compound & symmetry & case & functional & remark & result \\
\hline
amorphous phase of Y$_2$Si$_2$O$_7$ & - & reaction Si-O + H2O → Si-OH + H-O of one molecule with one Si-O bond, for cleavage of one typical Si–O bond of length 1.66 Å, Si center bound to 4 O, departing O bound to 1 Si and 2 Y, angles at O of 99° and 126° to the bond & rev-vdW-DF2 on r²SCAN+rVV10 geometries & not checked against measurements; a learned potential made the glass; other bonds change too; the search is unsure in glasses with a metal & energy of the molecule beside the bond before it reacts (relative to the free gas and the empty glass) 0.65 eV \\
rutile TiO$_2$ with 2 Ti replaced by Al and 1 oxygen vacancy in a supercell of 8 formula units & - & most energetically favorable configuration examined, (101) film epitaxially constrained to the SnO$_2$ lattice, symmetry P1, ideal rutile parent-cell axes & PBEsol & not checked against measurements; undoped rutile TiO2 comes out much too soft; includes local shifts around the defects & mean polar displacement of Ti along a 0.106 Å; mean polar displacement of Ti along b 0.072 Å; mean polar displacement of Ti along c 0.070 Å \\
reaction H$_2$O$_2$ + Hf(OH)$_3$(OAl(OH)$_2$(H$_2$O)) → Hf(OH)$_3$(OOH) + Al(OH)$_3$(H$_2$O) in aqueous solution & - & 1 molar in pure water, molecules treated as undissociated, explicit solvent omitted & DLPNO-CCSD(T)/CBS//B3LYP-D4 plus ωB97M-V/SMD solvation & checked against only a few measurements & Gibbs energy of reaction at 25 °C 9.6 kJ/mol \\
cubic STO & Pm-3m & ruthenium on the titanium site (RuTi) & DD-RSH-CAM & a charge may not be stable & highest stable charge 4 e \\
oxygen vacancy (V_O) close to the interface between amorphous Al$_2$O$_3$ and amorphous InGaZn$_4$O$_7$ & - & mixed Al/Ga/Zn coordination (1/2/1), 1.0 Å inside a-InGaZn$_4$O$_7$ from interface 1, E$_F$ at the top of the a-InGaZn$_4$O$_7$ valence band, μ set by molecular O$_2$ & r2SCAN & one site in one model; not converged with the cell's size; a lower structure may be missing; not checked against measurements & formation energy (charge +2) 1.25 eV \\
gas-phase ion-pair formation e⁻ + AcOEt → CH3C(O)OCH2⁺ + CH3⁻ + e⁻ & - & parent molecule: ethyl acetate & CCSD(T)//ωB97X-D3(BJ) & not checked against measurements & thermochemical threshold energy at 0 K 10.90 eV \\
the reaction Rh(C2H4)2(Cp)* → Rh(cyclo[CCHCHCHCH])(C2H4)2* + H* on Rh(111) precovered with 1.3 (Cp) per nm² & - & 1.57 nm² cell & harmonic transition-state theory on rev-vdW-DF2 & this method missed its lab check on clean surfaces' barriers; any barrier to entering the layer is left out; may be too fast, as any rise to the separated fragments isn't counted & log10 of the reaction probability per collision from the gas (300 °C, if the layer doesn't block it) 0.0 \\
Pca2_1 Hf$_{0.5}$Zr$_{0.5}$O$_2$ (010) slab in vacuum (6 cation layers) & - & polar axis: c, cation order: alternating Hf/Zr planes, biaxial strain: -1.5%, adsorbates: none & r²SCAN+rVV10 & not checked against measurements; the k-mesh can miss a band edge & electron affinity (from the bulk band edge, mean of both faces) 3.00 eV \\
diffusion of the Si vacancy along the coincidence interface of Si-terminated CoSi2(111) with β-Si3N4(0001) & - & 4:1 lattice match, 0° rotation, strains of -1.2% and -1.2% in Si$_3$N$_4$ & r2SCAN & this method missed its lab check; an idealized interface & segregation energy from the same defect in bulk CoSi2 (negative if bound) -0.47 eV \\
amorphous In-Ga-Zn oxide (In:Ga:Zn = 1:2:1) & - & In atom (bonded to 6 O; 3.02 Å from the defect) at an O vacancy holding two H (charge +2; as one H on metal and a hydroxyl; the missing O was bonded to 1 Ga and 3 Zn; nearest metals Zn at 1.8 Å, Zn at 1.9 Å, Zn at 2.1 Å, Ga at 2.4 Å and In at 3.4 Å) & LAK on r²SCAN geometries & such values missed their lab check, which had only other elements; a learned potential made the glass & quadrupole coupling C_Q of ¹¹⁵In 252 MHz \\
Pca2_1 HfO$_2$ (101) slab in vacuum (8 cation layers) & - & P ∥ c, 1 × (O → 2 F) per face, 36 Å² cell & one-shot HSE06 on r²SCAN+rVV10 orbitals and geometries & not checked against measurements & energy of the crystal that it was cut from relative to the bulk monoclinic (P21/c) phase 71.9 meV per cation \\
amorphous InGaZnO4 (cooled at 270 K/ps) & - & In atom (with a share of the trapped electrons; neighbours O at 2.08, 2.11 and 2.21 Å; nearest metal Ga at 2.74 Å; 1.24 Å from the defect) at an O vacancy (charge 0; the missing O was bonded to 1 In, 2 Ga and 1 Zn; nearest metals In at 1.2 Å, Ga at 1.7 Å, Ga at 2.3 Å, Zn at 2.6 Å and In at 3.6 Å) & r2SCAN & not checked against measurements; a learned potential made the glass; with the core hole its sign may differ & initial-state In 1s binding-energy shift (relative to its element's mean in the defect-free film) 0.34 eV; initial-state In 1s binding-energy shift (relative to the same atom without the defect) 0.53 eV \\
homogeneous gas-phase protolytic reaction between SiH$_2$Cl$_2$ and HN(CH$_3$)$_2$ producing SiH$_2$ClN(CH$_3$)$_2$ and HCl & - & - & transition-state theory with Eckart tunneling on CCSD(T)//ωB97X-D3(BJ) & the same calculation in ωB97M-V missed its lab check on rates & log10 of the rate constant in cm³ molecule⁻¹ s⁻¹ (100 °C, high-pressure limit) -15.5; log10 of the rate constant in cm³ molecule⁻¹ s⁻¹ (200 °C, high-pressure limit) -15.3; log10 of the rate constant in cm³ molecule⁻¹ s⁻¹ (300 °C, high-pressure limit) -15.1; log10 of the rate constant in cm³ molecule⁻¹ s⁻¹ (400 °C, high-pressure limit) -15.0 \\
dehydrated amorphous SiO$_2$ with 1.4 free OH groups per nm² and strained, exposed Si atoms & - & MoO2Cl2 adsorbed on a full inhibitor layer of aniline (bound by aniline → C6H6N* + H*; 1.4 per nm²), less one molecule per cell,, A = 1.45 nm² per cell & transition-state theory on r²SCAN+rVV10 & not checked against measurements; one patch of a glass that a learned potential made; the slab has a lower form; with estimated vibrations & Arrhenius activation energy of molecular desorption (400 °C) 0.71 eV; log10 of the prefactor of molecular desorption in s⁻¹ (400 °C) 17.3; log10 of the rate constant of molecular desorption in s⁻¹ (250 °C) 10.4; log10 of the rate constant of molecular desorption in s⁻¹ (400 °C) 12.0; log10 of the rate constant of molecular desorption in s⁻¹ (550 °C) 12.9 \\
H⁻ formation from gaseous MnH(CO)₃ by electron-induced ion-pair dissociation, leaving Mn(CO)₃⁺ & - & - & PBE0-D3(BJ)//ωB97X-D3(BJ) & not checked against measurements; a ground state's spin is unsure & thermochemical threshold energy at 0 K 8.49 eV \\
H-loss channel forming CFCl⁻ in DEA to gaseous CHFCl & - & - & ωB97M-V//ωB97X-D3(BJ) & not checked against measurements & thermochemical threshold energy at 0 K 2.17 eV \\
amorphous In-Zn oxide (In:Zn = 1:3) & - & O atom (bonded to 4 Zn; 2.49 Å from the defect) at an O vacancy (charge +2; the missing O was bonded to 1 In and 3 Zn; nearest metals Zn at 1.7 Å, In at 2.0 Å, Zn at 2.6 Å, Zn at 3.1 Å and Zn at 3.2 Å) & r2SCAN & such values missed their lab check; a learned potential made the glass & quadrupole coupling C_Q of ¹⁷O 3.13 MHz; field-gradient asymmetry η 0.66 \\
elementary step *Al(CH$_3$) + *H → *Al + *CH$_4$ over Mo(110) & - & - & harmonic transition-state theory on r²SCAN+rVV10//rev-vdW-DF2 & the same calculation in rev-vdW-DF2 missed its lab check on barriers; only an estimate, as no saddle converged & log10 of the forward rate constant in s⁻¹ (200 °C, per site at unit coverages) -3.0; log10 of the forward rate constant in s⁻¹ (300 °C, per site at unit coverages) -0.5; log10 of the forward rate constant in s⁻¹ (400 °C, per site at unit coverages) 1.2; log10 of the backward rate constant in s⁻¹ (300 °C, per site at unit coverages) 5.7 \\
titanium nitride & Fm-3m & bound He–vacancy pair, with the vacancy on the Ti site,, nearest neighbors of He: 6 N & r2SCAN & not checked against measurements & binding energy of interstitial He to the vacancy (positive if they attract, without zero-point energy) 3.94 eV; binding energy of interstitial He to the vacancy (positive if they attract, with zero-point energy) 3.98 eV \\
the gas-phase dissociative electron attachment e⁻ + CF3CH2CHF2 → CHF2CHCF3⁻ + H & - & parent molecule: 1,1,1,3,3-pentafluoropropane & ωB97M-V//ωB97X-D3(BJ) & not checked against measurements & thermochemical threshold energy at 0 K 2.00 eV \\
non-crystalline In–Ga–Zn oxide with [In]:[Ga]:[Zn] = 10:1:1 & - & O atom (bonded to 2 In and 1 Zn; 3.36 Å from the defect) at an O vacancy holding one H (charge -1; as H on metal; the missing O was bonded to 3 In; nearest metals In at 2.1 Å, In at 2.1 Å, In at 3.1 Å, In at 3.6 Å and Ga at 3.7 Å) & r2SCAN & not checked against measurements; a learned potential made the glass; it may ionize in a larger cell; metals trap two of the electrons, and in HSE06 such forms are almost never as stable as charge +1; includes a lasting rearrangement of the glass; without the cell's charged background, about 0.2 eV higher per unit of positive charge; with the core hole its sign may differ & initial-state O 1s binding-energy shift (relative to its element's mean in the defect-free film) -0.58 eV; initial-state O 1s binding-energy shift (relative to the same atom without the defect) -0.08 eV \\
TiN(001)/a-HfO$_2$/TiN(001) stack with 5.2 extra O atoms per nm² & - & F on N's site (in the electrode's outer plane; nearest its centre are F at 0.0 Å, Ti at 2.2 Å and Ti at 2.2 Å) in a stack & PBEsol on r²SCAN geometries & atoms' shifts narrowly missed their lab check; one small model of the interface; the stack has a lower, rebuilt form; includes a wider rearrangement of the stack; atoms move off their sites & initial-state Ti 2p binding-energy shift caused by the defect (one atom 2.2 Å from the defect's centre, the lower in value of 2 sorts there) 0.01 eV; initial-state Ti 2p binding-energy shift caused by the defect (one atom 2.2 Å from the defect's centre, the higher in value of 2 sorts there) 0.39 eV; initial-state Ti 2p binding-energy shift caused by the defect (one atom 2.3 Å from the defect's centre, the lower in value of 2 sorts there) -0.18 eV; initial-state Ti 2p binding-energy shift caused by the defect (one atom 2.3 Å from the defect's centre, the higher in value of 2 sorts there) -0.04 eV; initial-state O 1s binding-energy shift caused by the defect (one atom 2.5 Å from the defect's centre) 0.05 eV; initial-state O 1s binding-energy shift caused by the defect (one atom 2.7 Å from the defect's centre) -0.03 eV \\
adsorbed O$_3$ on clean In$_{0.5}$Ga$_{0.5}$As(110) & - & undissociated, 0.69 molecules/nm² & HSE06-D3//r²SCAN+rVV10 & the same calculation in r2SCAN+rVV10 missed its lab check; the alloy is an ordered stand-in; at best metastable, as a reacted form is lower in r2SCAN+rVV10 & adsorption energy (negative if bound) -2.32 eV \\
CH$_2$CCH(a) → CHCCH(a) + H(a) on the W(110) facet & - & - & harmonic transition-state theory on rev-vdW-DF2 & this method missed its lab check on barriers & log10 of the forward rate constant in s⁻¹ (200 °C) 5.0; log10 of the forward rate constant in s⁻¹ (300 °C) 6.4; log10 of the forward rate constant in s⁻¹ (400 °C) 7.4; log10 of the backward rate constant in s⁻¹ (300 °C, per site at unit coverages) 3.5 \\